CaMgS2 (space group R-3m) | DFT (r2SCAN) | Hill shear modulus 45.43 GPa | Hill Young's modulus EH 112.0 GPa | C11 127.5 GPa | C12 41.35 GPa | C13 39.97 GPa
trigonal InGa5P3Sb3 (space group No. 156) | DFT (PBEsol) | Hill shear modulus 30.27 GPa | Hill Young's modulus EH 77.66 GPa | C11 99.44 GPa | C12 41.70 GPa | C13 32.57 GPa | C33 124.2 GPa
hexagonal tungsten tantalum silicide (WTaSi2) (space group No. 187) | PET-OMAD-S (machine-learned potential) | Hill shear modulus 66.04 GPa | Hill Young's modulus EH 178.2 GPa | C11 213.1 GPa | C12 162.8 GPa | C13 204.6 GPa | C33 315.0 GPa
orthorhombic calcium magnesium sulfide (Ca4MgS5) (space group No. 71) | SevenNet-l3i5+D3(BJ) (machine-learned potential) | Hill shear modulus 38.00 GPa | Hill Young's modulus EH 95.28 GPa | Poisson's ratio (Hill) 0.254 | polycrystalline P-wave velocity 6.556 km s⁻¹ | polycrystalline shear wave velocity 3.767 km s⁻¹ | ΘD (elastic) 448.7 K
orthorhombic calcium magnesium bismuth arsenide (Ca2MgBiAs) (space group No. 36) | PET-OMat-S (machine-learned potential) | Hill shear modulus 25.53 GPa | Hill Young's modulus EH 62.27 GPa | Poisson's ratio (Hill) 0.220 | polycrystalline P-wave velocity 3.952 km s⁻¹ | polycrystalline shear wave velocity 2.369 km s⁻¹ | ΘD (elastic) 255.9 K
hexagonal cesium lithium selenide (CsLiSe) (space group No. 187) | PET-OMAD-S (machine-learned potential) | Hill shear modulus 12.87 GPa | Hill Young's modulus EH 32.21 GPa | C11 40.93 GPa | C12 15.72 GPa | C13 10.08 GPa | C33 41.16 GPa
monoclinic cobalt iridium germanide (Co3IrGe4) (space group No. 6) | PET-OMat-S (machine-learned potential) (remark: doubtful: it relaxed to a cell whose proportions differ from the given one's by over 8%) | Hill shear modulus 53.84 GPa | Hill Young's modulus EH 144.7 GPa | highest Gamma-point phonon wavenumber of the calculated cell 284.4 1/cm | mixing energy relative to CoGe and IrGe in the Pnma structure 5.250 meV/atom | Poisson's ratio (Hill) 0.344 | polycrystalline P-wave velocity 4.817 km s⁻¹
TlAgTe (space group P-6m2) | PET-MAD-S 1.6 (machine-learned potential) | Hill shear modulus 10.78 GPa | Hill Young's modulus EH 28.76 GPa | C11 63.62 GPa | C12 44.94 GPa | C13 12.32 GPa | C33 29.81 GPa
triclinic MgHg3Zn2S2Se4 (space group No. 1) | DFT (PBEsol) | Hill shear modulus 18.71 GPa | Hill Young's modulus EH 50.61 GPa | highest Gamma-point phonon wavenumber of the calculated cell 330.4 1/cm | mixing energy relative to Mg2ZnSSe2 and Hg2ZnSSe2 in the Imm2 structure 2.511 meV/atom | Poisson's ratio (Hill) 0.353 | polycrystalline P-wave velocity 3.601 km s⁻¹
trigonal ScGeTe3 (space group No. 162) | rVV10 | Hill shear modulus 15.85 GPa | Hill Young's modulus EH 39.99 GPa | C11 70.79 GPa | C12 18.96 GPa | C13 14.13 GPa
tetragonal lithium zinc bromide (space group No. 82) | SevenNet-l3i5 (machine-learned potential) | Hill shear modulus 3.47 GPa | Hill Young's modulus EH 9.33 GPa | C11 12.54 GPa | C12 10.60 GPa | C13 8.04 GPa | C33 13.03 GPa
cubic aluminum vanadate (space group No. 216) | MACE-MPA-0 (machine-learned potential) | Hill shear modulus 21.29 GPa | Hill Young's modulus EH 59.38 GPa | C11 112.0 GPa | C12 84.88 GPa | C44 28.78 GPa | Poisson's ratio (Hill) 0.395